Crystal, Symmetry, System, Theory, Remark, Result
Si5GeN8, R-3m, -, rSCAN, doubtful: it includes the strain energy of another functional's geometry, energy of mixing from Ge3N4 and Si3N4 in the Fd-3m structure 33.20 meV/atom
GaInO3, R-3, "(0001) surface, 18.8 Å film", DFT-PBEsol, -, surface energy 1.18 J/m2
trigonal CoOSZn, "P3m1, no. 156", "(11-20) face, 3.4 Å thin film", DFT-PBEsol, -, magnetic moment 0.75 μB/atom
AuAg, P-6m2, "(11-20) surface, 4.4 Å film", PBEsol+D3(BJ), -, density of states within about 0.2 eV of the Fermi level 0.283 states/eV per atom
L10 NiCu, P4/mmm, "(110) surface, 13.8 Å film", DFT (LDA), doubtful, density of states within about 0.2 eV of the Fermi level 1.253 states/eV per atom
TiNbMoSi6, P2, "neutral Nb vacancy, 36-atom cell", DFT-r2SCAN, -, density of states within about 0.4 eV of the Fermi level 0.317 states/eV per atom
CoNi3Si4, Pm, -, DFT-r2SCAN, -, density of states within about 0.4 eV of the Fermi level 0.268 states/eV per atom
Ga3P2As, Imm2, "(010) surface, 5.9 Å film", RPBE, -, ionization potential 5.08 eV
cubic PRh2, "Fm-3m, no. 225", "(111) face, 19.0 Å thin film", PET-OMAD-S (machine-learned potential), -, surface energy 1.94 J/m2
monoclinic ordered Hf0.5Ti0.5S2, "P2/m, no. 10", "sheet, layer count 1", DFT (LDA), doubtful: the gap is so narrow that the bands may be inverted, hole mass (harmonic mean over directions) 0.168 m_e
orthorhombic GeMoSi3W, "Amm2, no. 38", -, PET-OMat-S (machine-learned potential), -, formation energy -0.29 eV/atom
monoclinic Nb2W5, "C2/m, no. 12", "(001) face, 5.2 Å thin film", DFT-r2SCAN, -, density of states within about 0.2 eV of the Fermi level 0.949 states/eV per atom